Simulation summary

With r²SCAN+SOC, we obtain for holes in CuPt-ordered GaAlAs2 in R3m a Seebeck coefficient at 900 K (doping 1e+18 per cm³) of 652 μV/K, a Seebeck coefficient at 900 K (doping 1e+19 per cm³) of 456 μV/K, a Seebeck coefficient at 900 K (doping 1e+20 per cm³) of 267 μV/K and a Seebeck coefficient at 900 K (doping 1e+21 per cm³) of 118 μV/K.
With HSE06+SOC, we obtain for holes in In4HgP4S in R3m a Seebeck coefficient at 900 K (doping 1e+18 per cm³) of 649 μV/K, a Seebeck coefficient at 900 K (doping 1e+19 per cm³) of 454 μV/K, a Seebeck coefficient at 900 K (doping 1e+20 per cm³) of 266 μV/K and a Seebeck coefficient at 900 K (doping 1e+21 per cm³) of 116 μV/K.
With HSE06+SOC, we obtain for holes in YbClF in P4/nmm (remark: The holes are so heavy that they may hop rather than move in bands, which the calculation assumes) a Seebeck coefficient at 900 K (doping 1e+18 per cm³) of 1030 μV/K, a Seebeck coefficient at 900 K (doping 1e+19 per cm³) of 831 μV/K, a Seebeck coefficient at 900 K (doping 1e+20 per cm³) of 633 μV/K and a Seebeck coefficient at 900 K (doping 1e+21 per cm³) of 434 μV/K.
With r²SCAN+SOC, we obtain for n-type conduction in MgSrGe in Pnma (remark: The undoped crystal's own electrons and holes change the coefficient by 10 μV/K or more up to 10¹⁹ per cm³ at 600 K and up to 10²⁰ at 900 K, and the second set's often at heavier doping and lower temperature too. Those values hang on the gap, and on giving electrons and holes the same relaxation time. r2SCAN usually makes a gap too narrow. HSE06 gives these bands a gap of 0.35 eV) a Seebeck coefficient at 900 K (doping 1e+18 per cm³) of -65 μV/K, a Seebeck coefficient at 900 K (doping 1e+19 per cm³) of -136 μV/K, a Seebeck coefficient at 900 K (doping 1e+20 per cm³) of -276 μV/K and a Seebeck coefficient at 900 K (doping 1e+21 per cm³) of -147 μV/K.
With r²SCAN+SOC, we obtain for holes in Ni2MgH3 in Cmce (remark: The undoped crystal's own electrons and holes change the coefficient by 10 μV/K or more up to 10²⁰ per cm³ at 300 K, up to 10²¹ at 600 K and up to 10²¹ at 900 K, and the second set's often at heavier doping and lower temperature too. Those values hang on the overlap, and on giving electrons and holes the same relaxation time. r2SCAN can close a real gap) a Seebeck coefficient at 900 K (doping 1e+18 per cm³) of 2 μV/K, a Seebeck coefficient at 900 K (doping 1e+19 per cm³) of 2 μV/K, a Seebeck coefficient at 900 K (doping 1e+20 per cm³) of 2 μV/K and a Seebeck coefficient at 900 K (doping 1e+21 per cm³) of 0 μV/K.
Calculations on holes in SrB2C2 in I4/mcm with r²SCAN+SOC (remark: The undoped crystal's own electrons and holes change the coefficient by 10 μV/K or more up to 10¹⁸ per cm³ at 600 K and up to 10¹⁹ at 900 K, and the second set's often at heavier doping and lower temperature too. Those values hang on the gap, and on giving electrons and holes the same relaxation time. r2SCAN usually makes a gap too narrow. HSE06 gives these bands a gap of 0.85 eV) yield a Seebeck coefficient at 900 K (doping 1e+18 per cm³) of 78 μV/K, a Seebeck coefficient at 900 K (doping 1e+19 per cm³) of 299 μV/K, a Seebeck coefficient at 900 K (doping 1e+20 per cm³) of 368 μV/K and a Seebeck coefficient at 900 K (doping 1e+21 per cm³) of 201 μV/K.
With HSE06+SOC, we obtain for electrons in BaSrCaSeO6 in F-43m a Seebeck coefficient at 900 K (doping 1e+18 per cm³) of -563 μV/K, a Seebeck coefficient at 900 K (doping 1e+19 per cm³) of -367 μV/K, a Seebeck coefficient at 900 K (doping 1e+20 per cm³) of -188 μV/K and a Seebeck coefficient at 900 K (doping 1e+21 per cm³) of -102 μV/K.
With HSE06+SOC, we obtain for holes in PbTe2 in Pa-3 a Seebeck coefficient at 900 K (doping 1e+18 per cm³) of 82 μV/K, a Seebeck coefficient at 900 K (doping 1e+19 per cm³) of 110 μV/K and a Seebeck coefficient at 900 K (doping 1e+20 per cm³) of 114 μV/K.
Calculations on n-type conduction in Mg4B6O13 in I-43m with r²SCAN+SOC yield a Seebeck coefficient at 900 K (doping 1e+18 per cm³) of -575 μV/K, a Seebeck coefficient at 900 K (doping 1e+19 per cm³) of -378 μV/K, a Seebeck coefficient at 900 K (doping 1e+20 per cm³) of -190 μV/K and a Seebeck coefficient at 900 K (doping 1e+21 per cm³) of -56 μV/K.
With HSE06+SOC, we obtain for n-type conduction in BiRhZr in F-43m a Seebeck coefficient at 900 K (doping 1e+18 per cm³) of -749 μV/K, a Seebeck coefficient at 900 K (doping 1e+19 per cm³) of -588 μV/K, a Seebeck coefficient at 900 K (doping 1e+20 per cm³) of -390 μV/K and a Seebeck coefficient at 900 K (doping 1e+21 per cm³) of -196 μV/K.
Calculations on holes in Pd4ZrHf2Sb4 in I-42m with r²SCAN+SOC (remark: The undoped crystal's own electrons and holes change the coefficient by 10 μV/K or more up to 10¹⁹ per cm³ at 900 K, and the second set's often at heavier doping and lower temperature too. Those values hang on the gap, and on giving electrons and holes the same relaxation time. HSE06 gives these bands a gap of 0.93 eV) yield a Seebeck coefficient at 900 K (doping 1e+18 per cm³) of 161 μV/K, a Seebeck coefficient at 900 K (doping 1e+19 per cm³) of 495 μV/K, a Seebeck coefficient at 900 K (doping 1e+20 per cm³) of 343 μV/K and a Seebeck coefficient at 900 K (doping 1e+21 per cm³) of 153 μV/K.
With r²SCAN+SOC, we obtain for holes in hafnium disulfide in R-3m (remark: The undoped crystal's own electrons and holes change the coefficient by 10 μV/K or more up to 10¹⁸ per cm³ at 900 K, and the second set's often at heavier doping and lower temperature too. Those values hang on the gap, and on giving electrons and holes the same relaxation time. r2SCAN usually makes a gap too narrow. HSE06 gives these bands a gap of 1.80 eV) a Seebeck coefficient at 900 K (doping 1e+18 per cm³) of 693 μV/K, a Seebeck coefficient at 900 K (doping 1e+19 per cm³) of 516 μV/K, a Seebeck coefficient at 900 K (doping 1e+20 per cm³) of 319 μV/K and a Seebeck coefficient at 900 K (doping 1e+21 per cm³) of 137 μV/K.
Calculations on n-type conduction in Zn6Nd2Ge3 in P-62m with r²SCAN+SOC (remark: The undoped crystal's own electrons and holes change the coefficient by 10 μV/K or more up to 10²¹ per cm³ at 300 K, up to 10²¹ at 600 K and up to 10²¹ at 900 K, and the second set's often at heavier doping and lower temperature too. Those values hang on the overlap, and on giving electrons and holes the same relaxation time. r2SCAN can close a real gap) yield a Seebeck coefficient at 900 K (doping 1e+18 per cm³) of -9 μV/K, a Seebeck coefficient at 900 K (doping 1e+19 per cm³) of -9 μV/K, a Seebeck coefficient at 900 K (doping 1e+20 per cm³) of -12 μV/K and a Seebeck coefficient at 900 K (doping 1e+21 per cm³) of -28 μV/K.
With HSE06+SOC, we obtain for holes in orthorhombic BeSiN2 in Pna21 a Seebeck coefficient at 900 K (doping 1e+18 per cm³) of 798 μV/K, a Seebeck coefficient at 900 K (doping 1e+19 per cm³) of 600 μV/K, a Seebeck coefficient at 900 K (doping 1e+20 per cm³) of 402 μV/K and a Seebeck coefficient at 900 K (doping 1e+21 per cm³) of 212 μV/K.
Calculations on n-type conduction in potassium pentasulfide in P212121 with HSE06+SOC yield a Seebeck coefficient at 900 K (doping 1e+18 per cm³) of -714 μV/K, a Seebeck coefficient at 900 K (doping 1e+19 per cm³) of -516 μV/K, a Seebeck coefficient at 900 K (doping 1e+20 per cm³) of -319 μV/K and a Seebeck coefficient at 900 K (doping 1e+21 per cm³) of -130 μV/K.
With r²SCAN+SOC, we obtain for electrons in Sr8PtSi2O14 in C2 a Seebeck coefficient at 900 K (doping 1e+18 per cm³) of -740 μV/K, a Seebeck coefficient at 900 K (doping 1e+19 per cm³) of -541 μV/K, a Seebeck coefficient at 900 K (doping 1e+20 per cm³) of -341 μV/K and a Seebeck coefficient at 900 K (doping 1e+21 per cm³) of -129 μV/K.
Calculations on holes in AlIn2P3 in I-4m2 with r²SCAN+SOC yield a Seebeck coefficient at 900 K (doping 1e+18 per cm³) of 676 μV/K, a Seebeck coefficient at 900 K (doping 1e+19 per cm³) of 479 μV/K, a Seebeck coefficient at 900 K (doping 1e+20 per cm³) of 288 μV/K and a Seebeck coefficient at 900 K (doping 1e+21 per cm³) of 129 μV/K.
Calculations on holes in C16H22CdN4O8 in P-1 with r²SCAN+SOC yield a Seebeck coefficient at 900 K (doping 1e+18 per cm³) of 729 μV/K, a Seebeck coefficient at 900 K (doping 1e+19 per cm³) of 530 μV/K, a Seebeck coefficient at 900 K (doping 1e+20 per cm³) of 332 μV/K and a Seebeck coefficient at 900 K (doping 1e+21 per cm³) of 137 μV/K.
Calculations on n-type conduction in zircon-type terbium arsenate with r²SCAN+SOC yield a Seebeck coefficient at 900 K (doping 1e+18 per cm³) of -540 μV/K, a Seebeck coefficient at 900 K (doping 1e+19 per cm³) of -343 μV/K and a Seebeck coefficient at 900 K (doping 1e+20 per cm³) of -162 μV/K.
Calculations on n-type conduction in WAl2Sr3O9 in P-3m1 with HSE06+SOC yield a Seebeck coefficient at 900 K (doping 1e+18 per cm³) of -789 μV/K, a Seebeck coefficient at 900 K (doping 1e+19 per cm³) of -591 μV/K, a Seebeck coefficient at 900 K (doping 1e+20 per cm³) of -395 μV/K and a Seebeck coefficient at 900 K (doping 1e+21 per cm³) of -210 μV/K.
Calculations on holes in aluminum phosphate in P6222 with HSE06+SOC yield a Seebeck coefficient at 900 K (doping 1e+18 per cm³) of 875 μV/K, a Seebeck coefficient at 900 K (doping 1e+19 per cm³) of 677 μV/K, a Seebeck coefficient at 900 K (doping 1e+20 per cm³) of 478 μV/K and a Seebeck coefficient at 900 K (doping 1e+21 per cm³) of 279 μV/K.